Simulation summary

Calculations on La₂Si (lanthanum silicide) (Cmcm) with SevenNet-l3i5 (machine-learned potential) (remark: doubtful: it relaxed to a cell whose proportions differ from the given one's by over 8%) yield a bulk modulus K of 41 GPa.
With rVV10, we obtain for NbZr2S3Te3 (Cm) a bulk modulus K of 34 GPa.
Calculations on the Y-Pt-Cu compound Y₂PtCu (Fm3̄m) with GGA-PBEsol yield a bulk modulus K of 101 GPa.
With PET-OMat-S (machine-learned potential), we obtain for the Ti-Nb-Mo-Ni compound Ti₆NbMo₂Ni₃ (Cmmm) a bulk modulus K of 150 GPa.
With SevenNet-l3i5 (machine-learned potential), we obtain for Sr₂PtO₄ (strontium platinum oxide) (Cmmm) a bulk modulus K of 84 GPa.
Calculations on Po₃TeSe₈ (P2/m) with rVV10 yield a bulk modulus K of 32 GPa.
With MACE-MPA-0 (machine-learned potential), we obtain for the Ba-Pd-Sn compound BaPd₂Sn (R3̄m) a bulk modulus K of 44 GPa.
With MACE-MPA-0 (machine-learned potential), we obtain for In₄AuSb₂As₃ (Imm2) a bulk modulus K of 48 GPa.
With SG4, we obtain for MgZnBe₂Se₄ (magnesium zinc beryllium selenide) (I4̄) a bulk modulus K of 67 GPa.
Calculations on the Hf-Ta-Nb compound HfTa₃Nb₄ (P4/mmm) with PET-OMat-S (machine-learned potential) yield a bulk modulus K of 158 GPa.
With GGA-PBEsol, we obtain for Zn₂Hg₂SeTe₃ (P3m1) a bulk modulus K of 47 GPa.
With GGA-PBEsol, we obtain for W3Ge4Si2 (C222) a bulk modulus K of 203 GPa.
With PET-OMAD-S (machine-learned potential), we obtain for CsNaTe (P-6m2) a bulk modulus K of 14 GPa.
With MACE-MPA-0 (machine-learned potential), we obtain for the Zr-Mo-Au compound Zr₂MoAu (Fm3̄m) a bulk modulus K of 167 GPa.
With r2SCAN+D3(BJ), we obtain for Zr₂Mo₂CN (P2/m) a bulk modulus K of 217 GPa.
Calculations on the Hf-Ti-Mo-Pt compound HfTiMoPt (I4/mmm) with MACE-MPA-0 (machine-learned potential) yield a bulk modulus K of 167 GPa.
With HISS, we obtain for AgCuGa2SeSTe2 (P1) a bulk modulus K of 56 GPa.
With PET-OMat-S+D3(BJ) (machine-learned potential), we obtain for CsRbPb₂Cl₆ (cesium rubidium lead chloride) (Pmn2₁) a bulk modulus K of 18 GPa.
Calculations on Sr₂LuSbO₆ (C2/m) with SevenNet-0 (machine-learned potential) yield a bulk modulus K of 138 GPa.
With PET-OMAD-S (machine-learned potential), we obtain for Li₂MgSnSe₄ (lithium magnesium tin selenide) (I4̄) a bulk modulus K of 31 GPa.
Calculations on the Nb-W-Mo compound NbW₅Mo₂ (I4/mmm) with PET-OMAD-S (machine-learned potential) yield a bulk modulus K of 268 GPa.
With GGA-PBEsol, we obtain for Ti₄O (titanium oxide) (Pm3̄m) a bulk modulus K of 163 GPa.
Calculations on NaAgGa₂Te₄ (sodium silver gallium telluride) (I4̄) with MACE-MPA-0 (machine-learned potential) yield a bulk modulus K of 28 GPa.
With GGA-PBEsol, we obtain for Nb₂AgC (niobium silver carbide) (R3̄m) a bulk modulus K of 176 GPa.
Calculations on the Ni-Ag-Sn compound NiAg₂Sn₂ (P6̄m2) with PET-OMat-S (machine-learned potential) yield a bulk modulus K of 84 GPa.
Calculations on Ga₂Al₃N₅ (gallium aluminum nitride) (R3m) with GGA-PBEsol yield a bulk modulus K of 197 GPa.
With PET-OMat-S (machine-learned potential), we obtain for Hg₂Cd₂SeTe₃ (Amm2) a bulk modulus K of 35 GPa.
With GGA-PBEsol, we obtain for InAl7N5As2P (Pm) a bulk modulus K of 116 GPa.
Calculations on InB₄N₅ (Imm2) with PET-OMat-S (machine-learned potential) yield a bulk modulus K of 290 GPa.
Calculations on La₂Au₄Zn₂GaSn (C222) with MACE-MPA-0 (machine-learned potential) yield a bulk modulus K of 79 GPa.
Calculations on Ba₂P (barium phosphide) (I4₁/amd) with HSE yield a bulk modulus K of 19 GPa.
Calculations on Mg₂BeHg₃Te₆ (magnesium beryllium mercury telluride) (P3m1) with GGA-PBEsol yield a bulk modulus K of 41 GPa.